Calculated properties

the product complex of the gas-phase reaction Ti(N(CH3)2)4 + SiH3NHSiH3 → Ti(N(SiH3)2)(N(CH3)2)3 + HN(CH3)2 (singlet; second reactant: a molecular model of an imide bridge; surface modeled: silicon nitride) was studied in ωB97X-D3(BJ), where its scissile Ti–N bond distance equals 2.42 Å, its Mayer bond index of the Ti-N bond that the reaction cleaves equals 0.31, its scissile H–N bond distance equals 3.02 Å, its Mayer bond index of the H-N bond that the reaction cleaves equals 0.00, its Ti–N distance (bond formed in the reaction) equals 1.98 Å and its Mayer bond order of the Ti–N bond formed in the reaction equals 0.82.
InGaZnO4 (R3m) with Re on 11.1% of the In sites (1.4×10²¹ cm⁻³) (crystal with Ga and Zn in separate layers, periodic array of neutral dopants, at the undoped r2SCAN lattice, no spin-orbit coupling) was studied in TASK on r²SCAN geometries (remark: not checked against measurements), where its magnetic moment per dopant atom equals 2.99 Bohr magnetons, its Re local moment equals 2.63 Bohr magnetons and its local magnetic moment on the neighbors of Re equals -0.01 Bohr magnetons.
Within r²SCAN+rVV10, a GaS multilayer of 4 layers stacked AbbA-CaaC-AccA-CbbC (stacking sequence read from the bottom up, capital letters denote anions) is found to have an in-plane lattice parameter a constrained to the monolayer value of 3.576 Å.
Within DD-PBE0 on HSE06 geometries, the Ge(Ga)-O(i) complex in β-gallium(III) oxide (#12) (charge 0, spin 1/2, on the Ga site with 4 O at a mean 1.84 Å, about C1 symmetry, nucleus: O with 1 Ge at 1.88 Å, 1 Ga at 1.99 Å and 1 O at 2.00 Å, part of the defect and with the most spin) (remark: this charge is never the stable one) is found to have a ¹⁷O A_iso of -112 MHz, a uniaxial hyperfine constant b of the oxygen-17 nucleus (A∥ = a + 2b) of -99.9 MHz, a ¹⁷O quadrupole coupling constant of -9.93 MHz and an integrated spin magnetization in the atom's Voronoi volume of 0.616 electrons.